DFT results

Within PET-MAD-S 1.6 (machine-learned potential), Zr6Ti4MgAg (space group I4/mmm, #139) (remark: doubtful: it relaxed to a cell whose proportions differ from the given one's by over 8%) is found to have an elastic stiffness constant C44 of 46.90 GPa and a Poisson's ratio from the Hill-averaged bulk and shear moduli of 0.370.

Within MACE-MPA-0 (machine-learned potential), PbBi2TiO6 (space group R3) is found to have an elastic stiffness constant C44 of 12.42 GPa, a Poisson's ratio from the Hill-averaged bulk and shear moduli of 0.447, a longitudinal acoustic velocity (polycrystalline average) of 3.008 km/s, a polycrystalline shear wave velocity of 0.929 km/s and an elastic-constant Debye temperature TD of 125.5 K.

KCdP (space group P63/mmc, #194) was studied in PET-OMAD-S (machine-learned potential), where its elastic stiffness constant C44 equals 13.63 GPa, its Poisson's ratio from the Hill-averaged bulk and shear moduli equals 0.232, its longitudinal acoustic velocity (polycrystalline average) equals 3.933 km/s, its polycrystalline shear wave velocity equals 2.324 km/s and its elastic-constant Debye temperature TD equals 254.4 K.

Zn4SnSb (space group P4/mmm, #123) was studied in MACE-MPA-0 (machine-learned potential), where its elastic stiffness constant C44 equals 18.91 GPa, its Poisson's ratio from the Hill-averaged bulk and shear moduli equals 0.404, its longitudinal acoustic velocity (polycrystalline average) equals 3.318 km/s, its polycrystalline shear wave velocity equals 1.331 km/s and its elastic-constant Debye temperature TD equals 159.2 K.

ordered ZnS0.625Te0.375 (space group P3m1, #156) was studied in PET-MAD-S 1.6 (machine-learned potential), where its elastic stiffness constant C44 equals 24.91 GPa, its Poisson's ratio from the Hill-averaged bulk and shear moduli equals 0.295, its longitudinal acoustic velocity (polycrystalline average) equals 4.559 km/s, its polycrystalline shear wave velocity equals 2.456 km/s and its elastic-constant Debye temperature TD equals 287.9 K.

BaCa2SeO6 (space group R-3, #148) was studied in DFT-PBEsol, where its elastic stiffness constant C44 equals 40.56 GPa, its frequency of the highest optical mode at Γ in the computed cell equals 670.3 cm⁻¹, its mixing energy relative to Ba3SeO6 and Ca3SeO6 in the R-3 structure equals 94.22 meV atom⁻¹, its Poisson's ratio from the Hill-averaged bulk and shear moduli equals 0.308, its longitudinal acoustic velocity (polycrystalline average) equals 5.906 km/s and its polycrystalline shear wave velocity equals 3.112 km/s.

Within GFN1-xTB (tight binding), ordered Sn0.2Ge0.8 (space group R3m, #160) is found to have an elastic stiffness constant C44 of 25.43 GPa, a Poisson's ratio from the Hill-averaged bulk and shear moduli of 0.325, a Vickers hardness HV from an empirical formula of 3.904 GPa, a longitudinal acoustic velocity (polycrystalline average) of 4.355 km/s, a polycrystalline shear wave velocity of 2.218 km/s and an elastic-constant Debye temperature TD of 250.2 K.

Within SevenNet-0 (machine-learned potential), ZrNiZnAl (space group P-6m2, #187) is found to have an elastic stiffness constant C44 of 37.67 GPa, a Poisson's ratio from the Hill-averaged bulk and shear moduli of 0.388, a longitudinal acoustic velocity (polycrystalline average) of 5.346 km/s, a polycrystalline shear wave velocity of 2.287 km/s and an elastic-constant Debye temperature TD of 306.9 K.

LiCaRuGa3 (space group R3m, #160) was studied in PET-OMAD-S (machine-learned potential), where its elastic stiffness constant C44 equals 51.13 GPa, its Poisson's ratio from the Hill-averaged bulk and shear moduli equals 0.275, its longitudinal acoustic velocity (polycrystalline average) equals 4.944 km/s, its polycrystalline shear wave velocity equals 2.756 km/s and its elastic-constant Debye temperature TD equals 354.0 K.

Ga2AlBSb4 (space group P-42m, #111) was studied in DFT-PBEsol, where its elastic stiffness constant C44 equals 44.24 GPa, its Poisson's ratio from the Hill-averaged bulk and shear moduli equals 0.255, its Vickers hardness HV from an empirical formula equals 5.414 GPa, its longitudinal acoustic velocity (polycrystalline average) equals 4.518 km/s, its polycrystalline shear wave velocity equals 2.591 km/s and its elastic-constant Debye temperature TD equals 289.9 K.

Within PET-MAD-S 1.6 (machine-learned potential), LaY2Cd (space group P4/mmm, #123) is found to have an elastic stiffness constant C44 of 32.07 GPa, a Poisson's ratio from the Hill-averaged bulk and shear moduli of 0.290, a longitudinal acoustic velocity (polycrystalline average) of 3.470 km/s, a polycrystalline shear wave velocity of 1.887 km/s and an elastic-constant Debye temperature TD of 199.8 K.

In3Ga3As4Sb2 (space group P3m1) was studied in PET-MAD-S 1.6 (machine-learned potential), where its elastic stiffness constant C44 equals 24.95 GPa, its Poisson's ratio from the Hill-averaged bulk and shear moduli equals 0.279, its Vickers hardness HV from an empirical formula equals 4.203 GPa, its longitudinal acoustic velocity (polycrystalline average) equals 4.066 km/s, its polycrystalline shear wave velocity equals 2.252 km/s and its elastic-constant Debye temperature TD equals 247.0 K.

Within PET-MAD-S 1.6 (machine-learned potential), Y3AgAl5 (space group P-62m, #189) is found to have an elastic stiffness constant C44 of 62.92 GPa, a Poisson's ratio from the Hill-averaged bulk and shear moduli of 0.232, a longitudinal acoustic velocity (polycrystalline average) of 5.493 km/s, a polycrystalline shear wave velocity of 3.246 km/s and an elastic-constant Debye temperature TD of 387.2 K.

Within hybrid DFT (HSE06), TiMnRhGe (space group F-43m, #216) is found to have an elastic stiffness constant C44 of 141.7 GPa, a Poisson's ratio from the Hill-averaged bulk and shear moduli of 0.252, a longitudinal acoustic velocity (polycrystalline average) of 6.771 km/s, a polycrystalline shear wave velocity of 3.901 km/s and an elastic-constant Debye temperature TD of 548.1 K.

Within SevenNet-0+D3(BJ) (machine-learned potential), MgAl2GeO6 (space group R3, #146) is found to have an elastic stiffness constant C44 of 105.0 GPa, a Poisson's ratio from the Hill-averaged bulk and shear moduli of 0.268, a longitudinal acoustic velocity (polycrystalline average) of 8.952 km/s, a polycrystalline shear wave velocity of 5.040 km/s and an elastic-constant Debye temperature TD of 798.3 K.

B2PAs (space group I-42d, #122) was studied in PET-OMAD-S (machine-learned potential), where its elastic stiffness constant C44 equals 140.2 GPa, its Poisson's ratio from the Hill-averaged bulk and shear moduli equals 0.179, its Vickers hardness HV from an empirical formula equals 17.82 GPa, its longitudinal acoustic velocity (polycrystalline average) equals 8.462 km/s, its polycrystalline shear wave velocity equals 5.289 km/s and its elastic-constant Debye temperature TD equals 746.5 K.

LaPtNiGa (space group R3m, #160) was studied in PET-OMat-S (machine-learned potential), where its elastic stiffness constant C44 equals 21.11 GPa, its Poisson's ratio from the Hill-averaged bulk and shear moduli equals 0.344, its longitudinal acoustic velocity (polycrystalline average) equals 3.612 km/s, its polycrystalline shear wave velocity equals 1.759 km/s and its elastic-constant Debye temperature TD equals 216.8 K.

Within PET-MAD-S 1.6 (machine-learned potential), NbIn2 (space group P4/mmm, #123) is found to have an elastic stiffness constant C44 of 46.67 GPa, a Poisson's ratio from the Hill-averaged bulk and shear moduli of 0.325, a longitudinal acoustic velocity (polycrystalline average) of 4.221 km/s, a polycrystalline shear wave velocity of 2.149 km/s and an elastic-constant Debye temperature TD of 256.6 K.

ordered GaP0.2Sb0.8 (space group I-4, #82) was studied in PET-OMat-S+D3(BJ) (machine-learned potential), where its elastic stiffness constant C44 equals 42.64 GPa, its Poisson's ratio from the Hill-averaged bulk and shear moduli equals 0.254, its Vickers hardness HV from an empirical formula equals 4.904 GPa, its longitudinal acoustic velocity (polycrystalline average) equals 4.285 km/s, its polycrystalline shear wave velocity equals 2.459 km/s and its elastic-constant Debye temperature TD equals 271.8 K.

Within SOGGA, PbVO2H (space group P4/mmm, #123) (remark: not the ground state; doubtful) is found to have an elastic stiffness constant C44 of 55.18 GPa, a Poisson's ratio from the Hill-averaged bulk and shear moduli of 0.283, a longitudinal acoustic velocity (polycrystalline average) of 4.968 km/s, a polycrystalline shear wave velocity of 2.734 km/s and an elastic-constant Debye temperature TD of 405.2 K.

Within EAM (force field), Co2Ni3Ag (space group P4/mmm, #123) is found to have an elastic stiffness constant C44 of 70.41 GPa, a Poisson's ratio from the Hill-averaged bulk and shear moduli of 0.340, a longitudinal acoustic velocity (polycrystalline average) of 4.750 km/s, a polycrystalline shear wave velocity of 2.337 km/s and an elastic-constant Debye temperature TD of 339.1 K.

Within DFT (r2SCAN), VMo3 (space group Fm-3m, #225) is found to have an elastic stiffness constant C44 of 85.02 GPa, a Poisson's ratio from the Hill-averaged bulk and shear moduli of 0.316, a longitudinal acoustic velocity (polycrystalline average) of 6.549 km/s, a polycrystalline shear wave velocity of 3.395 km/s and an elastic-constant Debye temperature TD of 458.2 K.

Within PET-OMat-S (machine-learned potential), Lu2InS (space group R-3m, #166) is found to have an elastic stiffness constant C44 of 51.16 GPa, a Poisson's ratio from the Hill-averaged bulk and shear moduli of 0.273, a longitudinal acoustic velocity (polycrystalline average) of 3.747 km/s, a polycrystalline shear wave velocity of 2.092 km/s and an elastic-constant Debye temperature TD of 242.7 K.

Within PET-OMAD-S (machine-learned potential), SrTaIr (space group P4/nmm, #129) is found to have an elastic stiffness constant C44 of 26.73 GPa, a Poisson's ratio from the Hill-averaged bulk and shear moduli of 0.288, a longitudinal acoustic velocity (polycrystalline average) of 3.224 km/s, a polycrystalline shear wave velocity of 1.758 km/s and an elastic-constant Debye temperature TD of 200.6 K.

Within SevenNet-l3i5 (machine-learned potential), ordered Au2Te0.5Se2.5 (space group I4/m, #87) is found to have an elastic stiffness constant C44 of 11.84 GPa, a Poisson's ratio from the Hill-averaged bulk and shear moduli of 0.372, a longitudinal acoustic velocity (polycrystalline average) of 2.737 km/s, a polycrystalline shear wave velocity of 1.237 km/s and an elastic-constant Debye temperature TD of 145.7 K.

Within MACE-MPA-0 (machine-learned potential), W2AlSb3 (space group P-4m2) (remark: doubtful: the cell is unstable against strain in DFT) is found to have an elastic stiffness constant C44 of 74.95 GPa and a Poisson's ratio from the Hill-averaged bulk and shear moduli of 0.380.

In2CoNiSb2 (space group R3m, #160) was studied in PET-OMat-S (machine-learned potential), where its elastic stiffness constant C44 equals 42.21 GPa, its Poisson's ratio from the Hill-averaged bulk and shear moduli equals 0.313, its longitudinal acoustic velocity (polycrystalline average) equals 4.100 km/s, its polycrystalline shear wave velocity equals 2.140 km/s and its elastic-constant Debye temperature TD equals 261.8 K.

Within DFT-PBEsol, TaNi2In (space group Fm-3m, #225) is found to have an elastic stiffness constant C44 of 98.32 GPa, a Poisson's ratio from the Hill-averaged bulk and shear moduli of 0.360, a longitudinal acoustic velocity (polycrystalline average) of 4.786 km/s, a polycrystalline shear wave velocity of 2.241 km/s and an elastic-constant Debye temperature TD of 310.3 K.

NiGaGe (space group P4/nmm, #129) was studied in MACE-MPA-0 (machine-learned potential), where its elastic stiffness constant C44 equals 40.53 GPa, its Poisson's ratio from the Hill-averaged bulk and shear moduli equals 0.320, its longitudinal acoustic velocity (polycrystalline average) equals 4.457 km/s, its polycrystalline shear wave velocity equals 2.295 km/s and its elastic-constant Debye temperature TD equals 310.8 K.

Within PET-OMAD-S (machine-learned potential), Cd3SnS3Se (space group R3m, #160) is found to have an elastic stiffness constant C44 of 33.85 GPa, a Poisson's ratio from the Hill-averaged bulk and shear moduli of 0.315, a longitudinal acoustic velocity (polycrystalline average) of 4.190 km/s, a polycrystalline shear wave velocity of 2.177 km/s and an elastic-constant Debye temperature TD of 261.7 K.

CaZrP (space group P4/nmm, #129) was studied in PET-MAD-S 1.6 (machine-learned potential), where its elastic stiffness constant C44 equals 56.23 GPa, its Poisson's ratio from the Hill-averaged bulk and shear moduli equals 0.239, its longitudinal acoustic velocity (polycrystalline average) equals 5.897 km/s, its polycrystalline shear wave velocity equals 3.454 km/s and its elastic-constant Debye temperature TD equals 407.7 K.

Within DFT-PBEsol, MgCd4Hg3Te8 (space group P3m1) is found to have an elastic stiffness constant C44 of 10.78 GPa, a Poisson's ratio from the Hill-averaged bulk and shear moduli of 0.355, a longitudinal acoustic velocity (polycrystalline average) of 3.014 km/s, a polycrystalline shear wave velocity of 1.430 km/s and an elastic-constant Debye temperature TD of 147.5 K.